{"compound": "rhombohedral CsK3H4S4", "space_group": "R3m, rhombohedral", "method": "HSE06 hybrid DFT", "theoretical energy band gap [eV]": 4.16}
{"compound": "orthorhombic CaS3", "space_group": "Aea2, orthorhombic", "method": "DD-RSH-CAM", "theoretical energy band gap [eV]": 2.40}
{"compound": "orthorhombic Ti4N3", "space_group": "Cmmm, orthorhombic", "system": "-0.75% uniaxial strain along [010]", "method": "HSEsol", "theoretical energy band gap [eV]": 0.00}
{"compound": "trigonal ScSnIO6", "space_group": "P312, trigonal", "method": "HSE06 hybrid DFT", "theoretical energy band gap [eV]": 2.18}
{"compound": "monoclinic KRbAl2Se4", "space_group": "Pm, monoclinic", "method": "HISS+SOC", "theoretical energy band gap [eV]": 3.92}
{"compound": "rhombohedral HgGa4Bi4Te", "space_group": "R3m, rhombohedral", "method": "r2SCAN meta-GGA", "theoretical energy band gap [eV]": 0.00}
{"compound": "tetragonal Ti2Ni2InSb", "space_group": "I-42d, tetragonal", "method": "GW (G0W0@r2SCAN)", "theoretical energy band gap [eV]": 0.84}
{"compound": "Ba3SrC8", "space_group": "C2", "method": "r2SCAN+D3(BJ)-ATM", "theoretical energy band gap [eV]": 2.53}